Calculated properties

Crystal, Space group, Case, Theory, Surface energy γ [J/m²]
Sr13Ir2 intermetallic, #2, (01-1) slab, r2SCAN meta-GGA, 0.37
ScSn6Te8 (scandium tin telluride), #148, (01-15) slab, r²SCAN+rVV10, 0.17
Fe6Ga5, C2/m, (201) surface, r2SCAN meta-GGA, 1.66
(10-13) GeAs4Te7 surface, #164, -, r2SCAN meta-GGA, 0.20